DFT results

With TPSSh, we obtain for C5FeSe5 (C2/c) a calculated min. direct gap of 2.353 eV. Calculations on Ba2PdNiSb2 (P-6m2) with hybrid DFT (HSE06) yield a calculated energy gap of 0.0 eV. Calculations on YMn2B2 (I4/mmm) with SCAN+rVV10 (remark: doubtful) yield a V/N of 13 Å3/atom. Calculations on WZnSi2 (I-4m2) with optB88-vdW yield a ΔEf of 0.3 eV/atom. Calculations on C10H20MgO12 (P-1) (at 1 GPa) with r²SCAN+D3(BJ) yield a frequency of the lowest Γ-point optical mode (negative values denote imaginary frequencies) of 67.49 cm⁻¹. Calculations on ordered In0.25Al0.75P0.625As0.375 (P3m1, no. 156) with DFT (r2SCAN) yield a lattice constant a of 3.985 Å, a cell length c of 26.29 Å, a ρ_calc of 3.541 g/cm3 and a mean nearest-neighbour distance of 2.415 Å. Calculations on CuCo2VZr2 (P1, no. 1) with DFT-PBEsol yield a N(E) within ~0.4 eV of EF of 1.100 states/eV per atom and a relative energy vs. C2/m ordering of -4.163 meV atom⁻¹. With mBEEF, we obtain for GaPd2 (I4/mcm, no. 140) a N(E) within ~0.2 eV of EF of 0.370 states/eV per atom. With PET-OMAD-S (machine-learned potential), we obtain for Ca2LaAuSe4 (Cmmm) a V/N of 25 Å3/atom. With DFT (LDA), we obtain for Ba2IrAu (R3m) (remark: doubtful: it includes the strain energy of another functional's geometry) a ΔEf of -0.2 eV/atom. Calculations on RuYbO3 (Pnma, no. 62) with DFT (r2SCAN) (remark: doubtful) yield a N(E) within ~0.4 eV of EF of 0.594 states/eV per atom and a DOS spin polarization near EF of -93.10 %. With DFT (r2SCAN), we obtain for ZrPt4Au4 (I4/mmm) a ρ_calc of 18.32 g/cm3, a mean nearest-neighbour distance of 2.826 Å, a lattice constant a of 8.522 Å, a cell length c of 4.143 Å and a mean bond length between the Pt site and its 12 nearest neighbours of 2.876 Å. With DFT (r2SCAN), we obtain for CuZn7O8 (P4/mmm, no. 123) a N(E) within ~0.4 eV of EF of 0.071 states/eV per atom, a DOS spin polarization near EF of -80.57 % and a maximum site-projected spin moment of 0.646 μ_B. Calculations on Ga3AlPAs3 (P3m1) (-1% biaxial strain in the (10-10) plane) with GW (G0W0 from PBEsol) yield a calculated energy gap of 1.5 eV. With PET-MAD-S 1.6 (machine-learned potential), we obtain for Ag2SbAsSe4 (Imma) a frequency of the lowest Γ-point optical mode (negative values denote imaginary frequencies) of -73.51 cm⁻¹. With HSE06+D3, we obtain for C3H5N9 (P-1, no. 2) (+1.5% equibiaxial strain in (001)) a calculated energy gap of 4.6 eV. With RPA@PBEsol, we obtain for Fe2CoGe (P4/mmm) (remark: doubtful: it includes the strain energy of another functional's geometry) a ΔEf of -0.1 eV/atom. With optB86b-vdW, we obtain for NbW2Te6 (Cm) (remark: doubtful: it includes the strain energy of another functional's geometry) a ΔEf of -0.2 eV/atom. With DFT-PBEsol, we obtain for Ga5Co4Rh (P4/mmm, no. 123) (ε_[001] = -0.5%, uniaxial) a lattice constant a of 2.893 Å, a cell length c of 14.16 Å, a ρ_calc of 9.631 g/cm3, a mean nearest-neighbour distance of 2.475 Å, a min. Ga–1NN distance of 2.459 Å and a distance from gallium to the furthest atom in its first coordination sphere of 3.115 Å. With hybrid DFT (HSE06), we obtain for Ag3Na2KO6 (C2/m, no. 12) a calculated energy gap of 1.9 eV. With DFT (r2SCAN), we obtain for Zr3GeP (Cmcm) a θD from elastic constants of 366.4 K. Calculations on SnVHfS6 (P3m1, no. 156) (FM) with DFT (LDA) (remark: doubtful: it includes the strain energy of another functional's geometry) yield a ΔEf of -1.2 eV/atom. With hybrid DFT (HSE06), we obtain for Ag2CuSn2 (I4/mmm) a N(E) within ~0.2 eV of EF of 0.303 states/eV per atom. Calculations on WAlLaO6 (P312, no. 149) with DFT-PBEsol (remark: doubtful) yield an orientationally averaged effective hole mass (harmonic average) of 1.690 m_0.